Calculated properties

Crystal & Symmetry & System & Method & Remark & Result & expt. \\
\hline
MgCd$_{3}$S$_{2}$Se$_{2}$ & P3m1 & - & PBEsol & - & lattice parameter a 4.198 angstrom; unit-cell parameter c 13.62 angstrom & - \\
ZrO2 & Pca21 & (100) surface, 5.3 Å film & PBEsol & doubtful: a label or description may not fit the structure that was computed & ionization potential 7.37 eV & - \\
silver selenide (Ag$_{2}$Se) & P2$_{1}$2$_{1}$2$_{1}$ & (100) face, t$_{film}$ = 4.5 Å & PBEsol & - & ionization potential 5.49 eV & - \\
WP & - & (100) film, about 11 Å thick, with N for the outermost P & LDA & - & N(E) within ~0.2 eV of E$_{F}$ 0.616 states/eV per atom & - \\
Cu & Fm-3m & (001) surface, 3.6 Å film & PBEsol & - & N(E) within ~0.2 eV of E$_{F}$ 0.340 states/eV per atom & - \\
In$_{4}$GaAs$_{2}$Sb$_{3}$ & R3m & (11$\bar{2}$0) face, t$_{film}$ = 8.9 Å & PBEsol & - & surface energy γ 0.44 J m⁻² & - \\
BeGeAsP & Pm & neutral Be-on-Ge antisite (site 2 of 2), 32-atom cell & WC & - & N(E) within ~0.4 eV of E$_{F}$ 0.183 states/eV per atom & - \\
rhombohedral bismuth triiodide & R$\bar{3}$ & free-standing 2D crystal, N = 3 layers & PBE+D3(BJ) & - & EA 3.94 eV & - \\
lead selenide (PbSe) & - & (001) surface slab, ≈9 Å thick, Pb → Mg substitution at the outermost Pb sites & PBEsol & - & theoretical min. direct gap 0.628 eV & - \\
KNi$_{2}$Se$_{2}$ & I4/mmm & (100) face, t$_{film}$ = 5.8 Å & BLYP & - & N(E) within ~0.2 eV of E$_{F}$ 1.465 states/eV per atom & - \\
HfTiN2 & Pmmn & neutral Ti vacancy, 32-atom cell & PBEsol & - & average outward displacement of the defect's nearest neighbors 0.056 angstrom; maximum host-atom displacement Δr$_{max}$ 0.105 angstrom & - \\
YSc2In2N5 & R3m & - & HSE06 & - & theoretical widest gap in the density of states around E$_{F}$ 1.770 eV; theoretical energy gap between occupied and unoccupied states 1.770 eV & - \\
β-silicon carbide & - & (110) face, hydrogen-terminated film, 10.8 Å thick & r2SCAN & - & ionization potential 5.29 eV & - \\
wurtzite aluminum phosphide & P6$_{3}$mc & (11$\bar{2}$0) face, t$_{film}$ = 5.8 Å & HSE06@PBE & - & theoretical band-gap energy 2.03 eV & bulk AlP (zincblende, F-43m): band gap 2.52 eV (300 K, indirect) \\
Si$_{5}$C$_{3}$SnGe & Cm & - & LDA & - & N(E) within ~0.4 eV of E$_{F}$ 0.197 states/eV per atom & - \\
Bi$_{3}$SbTe$_{6}$ & - & free-standing 2D crystal & CHGNet 0.3.0 (machine-learned potential) & - & mixing energy relative to isostructural Sb$_{2}$Te$_{3}$ and Bi$_{2}$Te$_{3}$ sheets -11.12 meV atom⁻¹ & - \\